Computed values

(110) surface of germanium with every outermost atom terminated by a single hydrogen atom, etch step (*Ge)(*GeH)Ge(OH)2 + HF(g) → (*Ge)GeF(OH)2 + *GeH2 (HF breaking the Ge-Ge chain bond; once the site has reacted with 1 H2O), in-plane cell area of 1.36 nm² by HSE06-D3(BJ)//r2SCAN+rVV10 (remark: its k-points omit Γ, so the gap may be too wide) -> computed band gap of the thin slab before the reaction step, including surface states 2.38 eV, vacuum-referenced highest occupied eigenvalue of the slab prior to the step -5.19 eV, lowest unoccupied level of the slab relative to the vacuum level before reaction -2.80 eV, computed thin-slab band gap including surface states at the transition state 1.82 eV, computed electronic gap of the thin slab model with surface-bound products, counting surface states 2.13 eV
α-quartz SiO2(10-10) with a vicinal silanol density of 7.6 nm⁻², etch step (*O)SiF3 + HCl(g) → *OH + SiClF3(g) (HCl breaking the last Si-O back bond; once the site has reacted with 2 HF), in-plane cell area of 1.31 nm² by HSE06-D3(BJ)//r2SCAN+rVV10 -> computed band gap of the thin slab before the reaction step, including surface states 7.29 eV, vacuum-referenced highest occupied eigenvalue of the slab prior to the step -9.28 eV, lowest unoccupied level of the slab relative to the vacuum level before reaction -2.00 eV, computed thin-slab E_gap incl. surface states after reaction and desorption of any volatile product 7.48 eV, highest occupied energy level of the slab relative to vacuum after the reaction step and removal of any gaseous product -9.43 eV, position of the slab's lowest empty electronic level after the step and loss of any gaseous product (vacuum level set to zero) -1.94 eV